Computed values

Crystal, Space group, Case, Theory, Remark, Principal ¹⁹F hyperfine value (smallest in size) [MHz], Principal ¹⁹F hyperfine value (middle in size) [MHz], Principal ¹⁹F hyperfine value (largest in size) [MHz], Core-polarization part of the isotropic ¹⁹F hyperfine coupling [MHz]
zinc blende Si0.5Ge0.5, F-43m, "nearest-neighbor F_i–B_Ge pair, an ordered alloy, charge -1, spin 1/2, about Cs symmetry, nucleus: F with 1 Si at 1.65 Å, part of the defect, 2.24 Å from the atom with the most spin", hybrid DFT (HSE06), this charge is never the stable one; probably depends on the cell's size; in a test radical the isotropic part was over 25% off the all-electron value, 399, 400, 462, -6.62